r2SCAN+rVV10 predicts that a full inhibitor layer of (diethylamino)trimethylsilane (bound by SiMe3(NEt2) + H* → SiC3H9* + C4H11N) on amorphous Al2O3 with 7.2 OH per 100 Å² of surface (1.11 nm² supercell, coverage of 2.7 molecules/nm²) (remark: one patch of a glass that a learned potential made; the slab has a lower form; this layer may not form) has an average length of the Si–O bonds anchoring the molecules to the surface of 1.64 Å, an average total Bader charge of the largest chemisorbed fragment of a molecule of 0.84 e and a change in cell dipole moment relative to the uninhibited surface, positive with the positive end outward of -0.02 e Å. r2SCAN+rVV10 predicts that a full inhibitor layer of hexamethyldisilazane (bound by SiMe3(NHSiMe3) + H* → SiC3H9* + SiC3H11N) on amorphous HfO2 with 6.7 OH per 100 Å² of surface (1.19 nm² supercell, coverage of 2.5 molecules/nm²) (remark: one patch of a glass that a learned potential made; this layer may not form) has an average length of the Si–O bonds anchoring the molecules to the surface of 1.66 Å, an average total Bader charge of the largest chemisorbed fragment of a molecule of 0.84 e and a change in cell dipole moment relative to the uninhibited surface, positive with the positive end outward of 0.16 e Å. r2SCAN+rVV10 predicts that a full inhibitor layer of (dimethylamino)trimethylsilane (bound by SiMe3(NMe2) → SiC3H9* + C2H6N*, opening a bond of the surface) on amorphous SiO2 after drying, with exposed, strained Si and a free OH coverage of 1.4 per nm² (1.45 nm² supercell, coverage of 0.7 molecules/nm²) (remark: one more molecule would fit; one patch of a glass that a learned potential made; the slab has a lower form) has an average length of the Si–O bonds anchoring the molecules to the surface of 1.65 Å, an average total Bader charge of the largest chemisorbed fragment of a molecule of 0.88 e and a change in cell dipole moment relative to the uninhibited surface, positive with the positive end outward of 0.46 e Å. r2SCAN+rVV10 predicts that a full inhibitor layer of trimethoxy(propyl)silane (bound by Si(nPr)(OMe)3 + H* → SiC5H13O2* + CH4O) on TiN(111), with a full layer of O in the places of the next N, and H on one O in three (1.62 nm² cell, 1.8 molecules per nm²) has an average length of the Si–O bonds anchoring the molecules to the surface of 1.66 Å, an average total Bader charge of the largest chemisorbed fragment of a molecule of 0.88 e and a change in cell dipole moment relative to the uninhibited surface, positive with the positive end outward of 0.43 e Å. r2SCAN+rVV10 predicts that a full inhibitor layer of (dimethylamino)trimethylsilane (bound by SiMe3(NMe2) → SiC3H9* + C2H6N*) on Ru(0001) surface covered by a quarter monolayer of oxygen on hcp sites in a (2×2) pattern (1.76 nm² supercell, coverage of 1.1 molecules/nm²) has an average length of the Si–O bonds anchoring the molecules to the surface of 1.68 Å, an average total Bader charge of the largest chemisorbed fragment of a molecule of 0.83 e and a change in cell dipole moment relative to the uninhibited surface, positive with the positive end outward of 1.52 e Å. r2SCAN+rVV10 gives an inhibitor layer of (dimethylamino)trimethylsilane (bound by SiMe3(NMe2) + H* → SiC3H9* + C2H7N) on NH2/OH/NH-terminated amorphous Si2N2O (1.7, 3.4 and 3.4 groups/nm², respectively) (1.18 nm² supercell, coverage of 0.8 molecules/nm²) (remark: one patch of a glass that a learned potential made; the slab has a lower form) an average length of the Si–O bonds anchoring the molecules to the surface of 1.65 Å, an average total Bader charge of the largest chemisorbed fragment of a molecule of 0.87 e and a change in cell dipole moment relative to the uninhibited surface, positive with the positive end outward of 0.19 e Å.